r2SCAN gives V<sub>In</sub> in cubic In<sub>2</sub>O<sub>3</sub> (In site with 6 O ligands, mean bond length 2.19 Å, net spin moment 3 μB when the charge is +2 and 2 μB when it is +1) (remark: the same atoms are lower as another defect; the spin is unsure; one charge would lose its carrier to a band; this method missed its lab check) a transition level ε(+2/+1) measured from the VBM of -0.12 eV and a transition level ε(+2/+1) measured down from the CBM of 1.79 eV.
RPBE + a Boltzmann size-effect model gives ThCr2Si2-type YIr<sub>2</sub>Si<sub>2</sub> (monocrystalline, zero surface specularity, mean over crystallographic orientations) (remark: not checked against measurements; its bulk resistivity comes from a calculation that missed its lab check) a resistivity of a 5 nm wide square wire at 295 K of 60.8 micro-ohm cm, a resistivity of a 10 nm wide square wire at 295 K of 41.5 micro-ohm cm, a resistivity of a 20 nm wide square wire at 295 K of 31.6 micro-ohm cm and a resistivity of a 50 nm wide square wire at 295 K of 25.7 micro-ohm cm.
HSE06 ΔSCF on r2SCAN geometries predicts that Si<sub>Al</sub>–V<sub>O</sub> in corundum (Al<sub>2</sub>O<sub>3</sub>) (charge +1, atom: Al with 5 O at 1.85 to 1.96 Å, 1.9 Å from the defect) (remark: such values missed their lab check, which had only other elements) has an Al 2p BE shift vs. pristine crystal of 0.25 eV.
PBE0-D3(BJ)//ωB97X-D3(BJ) gives gaseous Ti(allyl)Cl3 (name: (allyl)trichlorotitanium) (remark: not checked against measurements) a vertical IP of 9.05 eV, an ionization energy (adiabatic, cation rearranged) of 8.59 eV, an EA_v of 2.01 eV, an adiabatic EA of 2.45 eV and an anion VDE of 2.78 eV.
transition-state theory on r2SCAN+rVV10 predicts that the reaction MoO2Cl2 → MoOCl2* + O* at a full inhibitor layer of acetylacetone (enol) (bound by Hacac → C5H7O2* + ½ H2; 2.7 per nm²) on clean Co(0001) surface (1.47 nm² supercell, gas pressure 10 Pa) (remark: not checked against measurements; from a constrained structure, not a true saddle; the adsorbed precursor is ionized, so this holds only at about one per cell; the inhibitors move aside, over an unknown barrier; the product can fall back, so it assumes a further step that takes 1 s; the top may be a constrained point on the way into the layer; with estimated vibrations) has a log10 of the net turnover frequency in s⁻¹ at 250 °C, neglecting competing reactions of -2.1, a log10 of the net turnover frequency in s⁻¹ at 400 °C, neglecting competing reactions of -4.6 and a log10 of the net turnover frequency in s⁻¹ at 550 °C, neglecting competing reactions of -6.2.
r2SCAN-D4//ωB97X-D3(BJ) predicts that the gas-phase dissociative electron attachment e⁻ + Si(OH)2(OMe)2 → Si(OH)2(OMe)⁻ + OCH3 (remark: not checked against measurements) has a thermodynamic threshold energy at 0 K of 3.79 eV.
rev-vdW-DF2 predicts that the reaction Sc(CH3)Cp2* + H* → ScCp2* + CH4* on Al/Sc-terminated Al3Sc(111) (remark: the barrier may be far too high, as the path may not begin at the reactant's lowest pose) has a Sc–C distance in the transition state, breaking bond of 2.41 angstrom, a r(C···H) of the newly forming bond in the transition structure of 1.66 angstrom, a ν<sub>imag</sub> of the transition state (magnitude, slab frozen) of 1107 cm^-1, a q<sub>Bader</sub>(ads) at the TS of -0.39 e and a zero-point energy correction to the forward activation energy of -0.02 eV.
rev-vdW-DF2 gives the band of the rock of OH2 bonded to Zr (mixed with the wag of OH2 bonded to Zr; bend of OH bonded to two Zr; one mode per cell) on hydroxylated monoclinic ZrO2(-111), with 2.3 terminal OH, 2.3 bridging OH and 2.3 H2O per nm² (1.3 nm² cell) (remark: not checked against measurements) an absolute IR intensity A per cell (E-field perpendicular to the surface) of 120 km/mol.
CCSD(T)//PBE0-D3(BJ) predicts that the gas-phase reaction Pt(MeCp)Me3 + SiH4 → Pt(MeCp)HMe2 + SiH3Me (remark: not checked against measurements; oxidative addition wasn't searched) has a Δ‡H (one step, 298 K, from separated reactants) of 173.2 kJ mol⁻¹.
ωB97M-V/SMD//B3LYP-D4 gives the first transition state in the aqueous cleavage of the In-O bond of In(OH)2(H2O)-OSi(OH)3 (a cluster model of a silicate of In) by F⁻ (3 further explicit waters, etchant at 1 mol/L, a path on which the metal first binds the new group; at this point: In-F forms) a Wiberg bond order (WBO) of the indium–oxygen bond to the leaving group of 0.52, an IAO partial charge of the central In of 1.60 e, an intrinsic atomic orbital (IAO) charge of the departing oxygen of -1.08 e and an In-F Wiberg bond order (forming bond) of 0.09.
r2SCAN-D4/SMD//B3LYP-D4 predicts that the aqueous cleavage of the Si-O bond of SiF3-OSi(OH)3 (a cluster model of SiO2) by H3PO4 (3 further explicit waters, etchant at 1 mol/L, associative path) (remark: this method missed its lab check) has a Gibbs free energy of the fourth transition state (H transfer) relative to the separated reactants at 25 °C of 32.2 kJ mol⁻¹, a free energy of the adduct INT4 relative to the isolated reactants at 25 °C of 29.7 kJ mol⁻¹, a Gibbs energy at 25 °C of the fifth transition state, in which the silicon–oxygen bond breaks, measured from the separate reactants of 34.1 kJ mol⁻¹ and a Gibbs energy ΔG of the post-reactive complex relative to the reactants at infinite separation (25 °C) of 4.9 kJ mol⁻¹.
HSE06-D3(BJ)//r2SCAN+rVV10 gives the reaction Zn(PMe3)* + 2 F* → Zn vacancy + ZnF2(PMe3)(g) at a top Zn atom (originally bonded to 4 F and 1 O) on fluorinated wurtzite ZnO (10-10) surface with an F coverage of 11.9 nm⁻² (1.34 nm² surface cell) (remark: not checked against measurements; a state may be metastable; the surface is metastable, as it has a lower form) a desorption energy (E<sub>des</sub>) of the etch product of 2.81 eV.